Calculated properties

PET-MAD-S 1.6 (machine-learned potential) run on Au2Cu2InSn [I4mm] finished: incompressibility = 96 GPa
GGA-PBEsol run on MoAg [P21/m] finished: ΔEf = 0.38 eV per atom
r²SCAN run on C40 TaSi2 [P6222] finished: D(E) averaged from about 0.2 eV below to about 0.2 eV above EF = 0.341 states/eV per atom
GGA-PBE run on In2BiGaO6 [R3] finished: ΔEf = -1.49 eV per atom
GGA-PBE run on Mo3N4Ta, film with its surfaces parallel to the (10-10) planes, ~7 Å thick, outermost N replaced by P finished: D(E) averaged from about 0.2 eV below to about 0.2 eV above EF = 0.661 states/eV per atom
GGA-PBEsol run on GeO4Th(001) surface [I4_1/a], 11.5 Å thick finished: calculated band gap = 3.75 eV
DFT-LDA run on NaSn2(100) surface [Fmmm], 11.6 Å thick (remark: doubtful) finished: D(E) averaged from about 0.2 eV below to about 0.2 eV above EF = 0.391 states/eV per atom
PBE0 run on Al2InN3 [P3m1], neutral N-site vacancy (V_N) (site 1 of 6), 36-atom host supercell finished: calculated max. energy gap near EF = 2.213 eV, calculated occupied-unoccupied gap = 0.000 eV